Computed values

## α-cristobalite SiO₂(101) surface with 4.9 single silanol groups per nm², loss peak (mostly the antisymmetric C-H stretch of CH3 bonded to Si) in the infrared difference spectrum (after less before, reacting groups only, field normal to the surface, 20 cm-1 line width) of the step O-SiMe3* + InMe3 → O-InMe2* + SiMe4 (earlier: SiMe3(NMe2) binds at O-H and loses NMe2 as HNMe2), 1.6 nm² surface cell
r2SCAN+rVV10 results
remark: not checked against measurements; the product may have lower forms
per-cell reduction in infrared intensity I_IR, from peak height as a single-line equivalent: 16 km/mol

## B-substituted Ge dangling-bond site (two Ge and one O back-bonds) near the GeO₂/Ge(001) interface, Ge side of interface 1, d = 0.8 Å
hybrid DFT (HSE06) results
remark: one site in one model
total spin moment in charge state 0: 0.00 Bohr magnetons
shortest bond length of the B atom, to O, charge state 0: 1.313 angstrom
IAO charge of the B atom, charge state 0: 0.12 e

## Si(100)-(2×1):H with one H per dimer atom, etch step (*Si)2(*SiH)Si• + CF4(g) → (*Si)2(*SiH)SiF + CF3(g) (the dangling bond taking F from CF4), cell area 1.18 nm²
transition-state theory on HSE06-D3(BJ)//r2SCAN+rVV10 results
remark: this method missed its lab check on barriers; semilocal DFT tends to lower or remove radicals' barriers
log10(r/s⁻¹) for barrier crossing per vacant site from the gas at 1 Torr and 25 °C: -21.0
log10(r/s⁻¹) for barrier crossing per vacant site from the gas at 1 Torr and 250 °C: -10.4
log10(r/s⁻¹) for barrier crossing per vacant site from the gas at 1 Torr and 600 °C: -4.6
log10 of the forward rate constant (s⁻¹) at 25 °C, starting from the adsorbed reactant: -13.1
log10 of the forward rate constant (s⁻¹) at 250 °C, starting from the adsorbed reactant: -1.9

## divanadium nitride (V₂N) in P3̄1m, bound B–vacancy pair, with the vacancy on the N site,, lowest in energy of the symmetry-distinct N sites
PBEsol on rescaled r2SCAN geometries results
remark: not checked against measurements; the lowest interstitial has a host atom off its site, which may take a high barrier to reach; in the undisturbed crystal it would dissolve less, bind to vacancies more strongly and perhaps move faster
log10 of the vacancy concentration per host atom required to trap 50% of the B at 100 °C: -26.3
log10 of the vacancy concentration per host atom required to trap 50% of the B at 400 °C: -14.7
log10 of the vacancy concentration per host atom required to trap 50% of the B at 800 °C: -9.3

## IrAl in Pm3̄m, N atoms randomly occupying interstitial sites, 11.8 for every 100 lattice sites, starting position chosen with an ML potential
DFT (PBEsol) results
remark: the interstitials may not be on their most stable site; many interstitials left their starting site
density of states at the Fermi level: 0.23 states/(eV atom)

## Cl-doped wurtzite CdSe (P6₃mc) with 6.25% of the Se sites replaced by Cl (1.1×10²¹ cm⁻³), ordered neutral dopants, r2SCAN+rVV10 lattice parameters of the pristine host, spin-orbit coupling neglected
HSE06 on r2SCAN geometries results
remark: not checked against measurements
valence-band shift ΔE_v relative to the undoped crystal, aligned at the host cores: -0.062 eV
band-unfolding weight of the VBM state: 87 %
VBM weight on Cl: 0.3 %
dopant-induced CB edge shift (host-core reference): -0.235 eV
retained spectral weight at the conduction band minimum (CBM): 98 %
atom-projected weight of Cl at the conduction band edge E_C: 2.3 %

## reaction SiHCl₃* → SiHCl₂* + Cl* on Si-terminated PtSi(011) (axes b < a < c) precovered with 15.8 Si per nm², supercell area of 1.58 nm²
harmonic transition-state theory on RPBE//rev-vdW-DF2 results
remark: the surface itself rearranges; the layer rearranges into a lower form than its reference; the layer rearranges into a higher form than its reference, and a lower one may exist; the search may have missed a lower arrangement of the layer; the saddle is mainly another motion than the bond's breaking
log10 of the site-normalized backward rate constant in s⁻¹ at unit coverages, 300 °C: -3.8

## HfZrO4 in Pc, La on Hf's site next to interstitial H, polar orthorhombic phase, Hf and Zr in alternate (001) planes, charge -1, spin 1/2, about C1 symmetry, nucleus: Zr with 7 O at 2.03 to 2.30 Å, 3.53 Å from the atom with the most spin
r2SCAN on HSE06 geometries results
remark: not checked against measurements; this charge is never the stable one; the sign means little, as η is near 1
quadrupolar coupling constant of ⁹¹Zr: 21.6 MHz

## bilayer of a-Al₂O₃ on top of a-InGaZnO₄, O atom (bonded to 1 Ga at 1.89 Å and 2 In at 2.06 to 2.12 Å; 4.4 Å from the defect's centre; 4.4 Å into the amorphous InGaZnO4 from the interface) at C on O's site with added H (charge +5; 2.7 Å into the amorphous InGaZnO4 from the interface) in a stack
PBEsol ΔSCF on HSE06 geometries results
remark: atoms' shifts narrowly missed their lab check; one small model of the interface; includes a wider rearrangement of the stack; atoms move off their sites
ΔBE (O 1s, same atom, with defect minus without): 0.75 eV
initial-state component of the O 1s CLS vs. the same atom in the defect-free cell: 0.76 eV
O 1s ΔBE, final-state part (with defect minus without, same atom): -0.01 eV

## reaction Ni(CH2CHCH2)Cp(g) + 1/3 HCHO(g) → Ni(s) + 5/3 CpH(g) + 1/3 H2O(g)
CCSD(T) with measured sublimation enthalpies results
reaction enthalpy at 298 K: -0.20 eV

## gas-phase reaction TaH₃(CH₃O)₂ + H₂ → TaH₄(CH₃O) + CH₃OH
CCSD(T)//ωB97X-D3(BJ) results
remark: the same calculation in ωB97M-V missed its lab check on transition metals' reaction enthalpies
molar reaction enthalpy Δ_rH at T = 298 K: 209.8 kJ/mol

## IGZO (InGaZnO₄) in P2/m, complex of N replacing O and Sn replacing In (N_O–Sn_In), ordered cation sublattice, In site [6 O, avg. 2.19 Å] and O site [1 Ga + 3 In, avg. 2.15 Å], net moment 1 μB (charge +3) and 2 μB (charge +2), charge +2 in a metastable configuration
DFT (r2SCAN) results
remark: it has rearranged away from the named sites; one charge is never the lowest (negative U); the pair isn't bound at some charges; this method missed its lab check
transition level ε(3+/2+) measured from the VBM: 1.67 eV
transition level ε(3+/2+) measured down from the CBM: 0.12 eV

## cubic scandium oxide, N replacing O (N_O), charge -1, C1 symmetry, local vibrational mode: the only one
DFT (r2SCAN) results
remark: may lie within the host's longitudinal optical band
mode kinetic energy fraction on the defect N: 0.59
fraction of the mode's kinetic energy on a Sc atom 2.04 Å from the defect's N atom: 0.03
angle of the mode eigenvector to a ⟨111⟩ axis at the defect's nitrogen atom: 23 deg

## 4H-silicon carbide in P6₃mc, complex of S replacing C and the H interstitial (S_C–Hᵢ), k configuration on the C sublattice, M(q = +3) = 0 μ_B, M(q = +2) = 1 μ_B
DD-r2SCAN results
remark: a lower electronic state was found; it has rearranged away from the named sites; one charge is never the lowest (negative U); the pair isn't bound at some charges; from an extrapolated curve; such values missed their lab check
relaxation energy in charge state +2, from the equilibrium geometry of charge state +3: 1.14 eV

## lone Bi adatom at a square-microfaceted A step on Pt(111)
transition-state theory on RPBE with PBEsol's prefactor results
remark: the same calculation in r2SCAN+rVV10 missed its lab check on barriers; the prefactor is assumed, and may be tenfold off
interlayer mass-transport rate per path, exchange mechanism, downward, at 25 °C: 1700 s⁻¹
interlayer mass-transport rate per path, exchange mechanism, downward, at 100 °C: 110000 s⁻¹
interlayer mass-transport rate per path, exchange mechanism, downward, at 250 °C: 1.2e+07 s⁻¹
interlayer mass-transport rate per path, exchange mechanism, downward, at 400 °C: 1.7e+08 s⁻¹

## amorphous In-Ga-Zn oxide (In:Ga:Zn = 2:3:1), In atom (bonded to 6 O; 2.70 Å from the defect) at interstitial H (charge +1; as a hydroxyl; nearest metals Ga at 2.4 Å, Ga at 2.6 Å, In at 2.7 Å, Ga at 2.8 Å and Ga at 3.0 Å)
DFT (r2SCAN) results
remark: such values missed their lab check, which had only other elements; a learned potential made the glass
¹¹⁵In C_Q: -187 MHz
EFG tensor asymmetry: 0.71